amorphous In-Zn mixed oxide with a molar In-to-Zn ratio of 1:5, 13 non-hydroxyl O atoms (those within 4 Å of the defect) at interstitial H (charge -1; as a hydroxyl; nearest metals Zn at 2.4 Å, Zn at 2.5 Å, Zn at 2.7 Å, Zn at 2.8 Å and In at 2.8 Å) / r²SCAN (remark: not checked against measurements; a learned potential made the glass; it may ionize in a larger cell; metals trap two of the electrons, and in HSE06 such forms are almost never as stable as charge +1; includes a lasting rearrangement of the glass; without the cell's charged background, about 0.2 eV higher per unit of positive charge) / site-averaged initial-state O 1s CLBE shift relative to the same sites without the defect 0.08 eV
amorphous In-Zn mixed oxide with a molar In-to-Zn ratio of 2:1, 14 non-hydroxyl O atoms (those within 4 Å of the defect) at two interstitial H from a split H2 (charge 0; as one H on metal and a hydroxyl; the metals nearest to either H are Zn at 1.8 Å, In at 2.0 Å, Zn at 2.5 Å, In at 2.6 Å and In at 2.6 Å) / r²SCAN (remark: not checked against measurements; a learned potential made the glass) / site-averaged initial-state O 1s CLBE shift relative to the same sites without the defect 0.03 eV
amorphous InGaZnO_x (In/Ga/Zn molar ratio 1/2/1), 11 O atoms (those within 4 Å of the defect) at an O vacancy holding one H (charge +1; as H on metal; the missing O was bonded to 1 In and 2 Ga; nearest metals Ga at 1.9 Å, In at 2.1 Å, Ga at 2.4 Å, Zn at 2.8 Å and In at 3.6 Å) / r²SCAN (remark: not checked against measurements; a learned potential made the glass; without the cell's charged background, about 0.2 eV higher per unit of positive charge) / site-averaged initial-state O 1s CLBE shift relative to the same sites without the defect 0.26 eV
amorphous Ga-Zn oxide (Ga:Zn = 1:1), 20 non-hydroxyl O atoms (those within 4 Å of the defect) at an O vacancy holding two H (charge +2; as one H on metal and a hydroxyl; the missing O was bonded to 2 Ga and 1 Zn; nearest metals Ga at 1.8 Å, Zn at 2.2 Å, Ga at 2.9 Å, Zn at 3.1 Å and Ga at 3.2 Å) / r²SCAN (remark: not checked against measurements; a learned potential made the glass; without the cell's charged background, about 0.2 eV higher per unit of positive charge) / site-averaged initial-state O 1s CLBE shift relative to the same sites without the defect 0.16 eV
amorphous In-Zn oxide (In:Zn = 1:3), 15 O atoms (those within 4 Å of the defect) at an O vacancy holding one H (charge -1; as H on metal; the missing O was bonded to 1 In and 3 Zn; nearest metals Zn at 1.9 Å, Zn at 2.0 Å, Zn at 2.1 Å, In at 2.2 Å and Zn at 3.1 Å) / r²SCAN (remark: not checked against measurements; a learned potential made the glass; it may ionize in a larger cell; metals trap two of the electrons, and in HSE06 such forms are almost never as stable as charge +1; without the cell's charged background, about 0.2 eV higher per unit of positive charge) / site-averaged initial-state O 1s CLBE shift relative to the same sites without the defect -0.07 eV
amorphous InGaZnO_x (In/Ga/Zn molar ratio 5/1/3), 16 O atoms (those within 4 Å of the defect) at an O vacancy holding one H (charge -1; as H on metal; the missing O was bonded to 4 In; nearest metals In at 1.8 Å, In at 1.9 Å, In at 2.1 Å, In at 2.8 Å and Ga at 3.7 Å) / r²SCAN (remark: not checked against measurements; a learned potential made the glass; it may ionize in a larger cell; metals trap two of the electrons, and in HSE06 such forms are almost never as stable as charge +1; without the cell's charged background, about 0.2 eV higher per unit of positive charge) / site-averaged initial-state O 1s CLBE shift relative to the same sites without the defect -0.05 eV
glassy In2O3, 10 non-hydroxyl O atoms (those within 4 Å of the defect) at interstitial H (charge +1; as a hydroxyl; nearest metals In at 2.6 Å, In at 2.7 Å, In at 2.8 Å, In at 2.9 Å and In at 2.9 Å) / r²SCAN (remark: not checked against measurements; a learned potential made the glass; without the cell's charged background, about 0.2 eV higher per unit of positive charge) / site-averaged initial-state O 1s CLBE shift relative to the same sites without the defect 0.13 eV
amorphous InGaZnO_x (In/Ga/Zn molar ratio 3/2/1), 102 O atoms, pristine structure from quench run 6 / r²SCAN (remark: not checked against measurements; a learned potential made the glass) / initial-state O 1s core-level shift (CLS) from the mean binding energy of all O sites, averaged over the 3 with 3 Ga nearest neighbours 0.60 eV / initial-state contribution to the oxygen 1s binding-energy shift, averaged over the 19 sites bonded to 2 indium and 1 gallium atoms and referenced to the average of all oxygen sites -0.05 eV / initial-state contribution to the oxygen 1s binding-energy shift, averaged over the 5 sites bonded to 2 indium and 2 gallium atoms and referenced to the average of all oxygen sites 0.29 eV / mean initial-state O 1s BE shift from the all-site mean for the 6 sites with 2 In, 1 Ga and 1 Zn nearest neighbours 0.14 eV / initial-state O 1s core-level shift (CLS) from the mean binding energy of all O sites, averaged over the 7 with 3 In nearest neighbours -0.37 eV / initial-state contribution to the oxygen 1s binding-energy shift, averaged over the 7 sites bonded to 3 indium and 1 gallium atoms and referenced to the average of all oxygen sites 0.18 eV
amorphous Ga-Zn mixed oxide with a molar Ga-to-Zn ratio of 2:1, 12 O atoms (those within 4 Å of the defect) at an O vacancy holding one H (charge +1; as H on metal; the missing O was bonded to 2 Ga and 2 Zn; nearest metals Zn at 1.9 Å, Ga at 1.9 Å, Zn at 2.4 Å, Ga at 2.4 Å and Zn at 3.4 Å) / r²SCAN (remark: not checked against measurements; a learned potential made the glass; without the cell's charged background, about 0.2 eV higher per unit of positive charge) / site-averaged initial-state O 1s CLBE shift relative to the same sites without the defect 0.20 eV
amorphous In-Ga-Zn oxide (In:Ga:Zn = 5:1:6), 20 O atoms (those within 4 Å of the defect) at an O vacancy holding two H (charge 0; as two H on metals; the missing O was bonded to 4 Zn; nearest metals Zn at 1.9 Å, Zn at 1.9 Å, Zn at 1.9 Å, Zn at 2.2 Å and Ga at 3.5 Å) / r²SCAN (remark: not checked against measurements; a learned potential made the glass) / site-averaged initial-state O 1s CLBE shift relative to the same sites without the defect -0.10 eV
amorphous InGaZnO_x (In/Ga/Zn molar ratio 4/1/1), 12 O atoms (those within 4 Å of the defect) at an O vacancy (charge +2; the missing O was bonded to 3 In; nearest metals In at 2.3 Å, In at 2.4 Å, In at 2.8 Å, In at 3.6 Å and In at 3.6 Å) / r²SCAN (remark: not checked against measurements; a learned potential made the glass; includes a lasting rearrangement of the glass; without the cell's charged background, about 0.2 eV higher per unit of positive charge) / site-averaged initial-state O 1s CLBE shift relative to the same sites without the defect 0.35 eV
amorphous In-Ga-Zn oxide (In:Ga:Zn = 1:4:1), 14 O atoms (those within 4 Å of the defect) at an O vacancy (charge +2; the missing O was bonded to 3 Ga; nearest metals Ga at 2.4 Å, Ga at 2.8 Å, Ga at 2.9 Å, Ga at 3.2 Å and Ga at 3.3 Å) / r²SCAN (remark: not checked against measurements; a learned potential made the glass; includes a lasting rearrangement of the glass; without the cell's charged background, about 0.2 eV higher per unit of positive charge) / site-averaged initial-state O 1s CLBE shift relative to the same sites without the defect 0.08 eV
amorphous InGaZnO_x (In/Ga/Zn molar ratio 2/1/3), 90 O atoms, pristine structure from quench run 7 / r²SCAN (remark: not checked against measurements; a learned potential made the glass) / mean initial-state O 1s BE shift from the all-site mean for the 12 sites with 1 In, 1 Ga and 1 Zn nearest neighbours -0.12 eV / mean initial-state O 1s BE shift from the all-site mean for the 6 sites with 1 In, 1 Ga and 2 Zn nearest neighbours 0.51 eV / initial-state contribution to the oxygen 1s binding-energy shift, averaged over the 3 sites bonded to 1 indium and 2 zinc atoms and referenced to the average of all oxygen sites -0.60 eV / initial-state contribution to the oxygen 1s binding-energy shift, averaged over the 8 sites bonded to 1 indium and 3 zinc atoms and referenced to the average of all oxygen sites 0.04 eV / initial-state O 1s core-level shift (CLS) from the mean binding energy of all O sites, averaged over the 5 with 4 Zn nearest neighbours 0.07 eV
low-density amorphous InGaZnO4 (5.53 g/cm³), 16 O atoms (those within 4 Å of the defect) at an O vacancy with one H 2.7 Å away (charge -1; as H on metal; the missing O was bonded to 1 Ga and 2 Zn; the metals nearest to the vacant site are Ga at 1.4 Å, Zn at 1.8 Å, Ga at 2.9 Å, Zn at 3.4 Å and Ga at 3.7 Å) / r²SCAN (remark: not checked against measurements; a learned potential made the glass; metals trap two of the electrons, and in HSE06 such forms are almost never as stable as charge +1; without the cell's charged background, about 0.2 eV higher per unit of positive charge) / site-averaged initial-state O 1s CLBE shift relative to the same sites without the defect -0.21 eV
amorphous In-Ga mixed oxide with a molar In-to-Ga ratio of 2:1, 15 O atoms (those within 4 Å of the defect) at an O vacancy holding one H (charge -1; as H on metal; the missing O was bonded to 4 In; nearest metals In at 2.1 Å, In at 2.2 Å, In at 2.3 Å, In at 2.4 Å and Ga at 2.7 Å) / r²SCAN (remark: not checked against measurements; a learned potential made the glass; it may ionize in a larger cell; metals trap two of the electrons, and in HSE06 such forms are almost never as stable as charge +1; without the cell's charged background, about 0.2 eV higher per unit of positive charge) / site-averaged initial-state O 1s CLBE shift relative to the same sites without the defect 0.03 eV